DFT results

Formula  Symmetry  System  Functional  Remark  E_form of the lowest-energy stoichiometric antisite pair [eV]
chalcopyrite CdGeP2  I-42d  -  HSE06  -  1.68
titanium silver nitride (Ti4AgN2)  Cmcm, No. 63  elements: metals  r2SCAN  -  3.41
intermetallic YCoSn  Pnma, No. 62  -  r2SCAN  -  1.51
calcium nickel arsenide (CaNiAs)  I41md, No. 109  -  r2SCAN  another defect is cheaper  2.37
Si2Te  Cmcm, No. 63  -  r2SCAN  -  2.55
magnesium zinc nitride (Mg3ZnN)  Pm-3m, No. 221  -  r2SCAN  -  1.84
intermetallic FeAu  P4/mmm, No. 123  -  r2SCAN  -  0.09
nickel tin selenide (NiSnSe)  P213, No. 198  -  r2SCAN  another defect is cheaper  3.35
intermetallic La6Fe13Al  I4/mcm, No. 140  -  r2SCAN  -  0.93
scandium silver nitride (Sc3AgN)  C2/c, No. 15  -  r2SCAN  -  3.93
manganese cobalt aluminum boride (Mn2CoAl2B2)  Cmmm, No. 65  -  r2SCAN  -  1.03
iron cobalt silicide (Fe2Co3Si)  Cmmm, No. 65  -  r2SCAN  -  -0.18